Formula & Symmetry & System & Functional & Remark & Result \\
\hline
Ga$_2$Co$_2$Sc & #139 & with the lattice vectors of YCo$_2$Ga$_2$ & AM05 & - & electronic density of states near the Fermi level (within about 0.2 eV) 0.636 states/eV per atom \\
Ti3Mo2Cu & P4/mmm & - & r2SCAN-L & - & electronic density of states near the Fermi level (within about 0.2 eV) 1.144 states/eV per atom \\
WVZr & #74 & +2.4% [001] uniaxial strain & r2SCAN & - & electronic density of states near the Fermi level (within about 0.2 eV) 1.196 states/eV per atom; E$_{strain}$ 3.324 meV per atom; uniaxial stress σ (positive in tension) 2.826 GPa \\
AuAg$_{2}$Te$_{2}$ & No. 12 & (010)-plane biaxial strain: +2.4%, cell clamped out of plane & PBEsol & - & electronic density of states near the Fermi level (within about 0.2 eV) 0.290 states/eV per atom; E$_{strain}$ 4.020 meV per atom; mean in-plane normal stress in the tension-positive convention 1.161 GPa \\
Ni$_2$Cu$_2$LuLa & #164 & - & HSE06 & - & electronic density of states near the Fermi level (within about 0.2 eV) 0.370 states/eV per atom \\
In$_2$AgNi$_2$Pd$_3$ & #160 & - & HISS & - & electronic density of states near the Fermi level (within about 0.2 eV) 0.359 states/eV per atom \\
Ni5GaSe2 & I4/mmm & - & HSE06 & - & electronic density of states near the Fermi level (within about 0.2 eV) 0.297 states/eV per atom \\
MnPd$_8$ & #139 & - & r2SCAN & - & electronic density of states near the Fermi level (within about 0.2 eV) 0.857 states/eV per atom; spin polarisation near the Fermi level -30.22 %; Hill shear modulus 62.70 GPa; aggregate Young's modulus Y (VRH) 167.9 GPa; C$_{11}$ 278.7 GPa; C$_{12}$ 95.09 GPa \\
Fe$_2$Mn$_4$GeSi & #115 & - & TM & doubtful & electronic density of states near the Fermi level (within about 0.2 eV) 0.356 states/eV per atom; spin polarisation near the Fermi level 79.38 %; maximum local spin moment 2.381 μB \\
TiZrTe$_4$ & #10 & +2% [001] uniaxial strain & v2-sregTM & - & electronic density of states near the Fermi level (within about 0.2 eV) 0.339 states/eV per atom \\
Ni$_5$Rh$_3$ & #119 & - & rMS-RPBEl & - & electronic density of states near the Fermi level (within about 0.2 eV) 1.322 states/eV per atom; spin polarisation near the Fermi level -29.08 %; maximum local spin moment 0.826 μB \\
Al$_3$As$_2$Sb & #71 & - & PBEsol & - & electronic density of states near the Fermi level (within about 0.2 eV) 0.342 states/eV per atom \\